[r2SCAN+rVV10] NH₂/NH-terminated a-Si₃N₄ after NH₂ → Cl exchange at 1.7 sites/nm² (rearranged structure), 1.16 nm² surface cell (remark: from a provisional projection; one patch of a glass that a learned potential made): initial mean ICOHP of intact Si–N backbonds, surface Si later bonded to 1 added Cl = -7.89 eV, mean ICOHP of the intact Si–N back bonds after modification, for surface Si bonded to 1 added Cl = -8.03 eV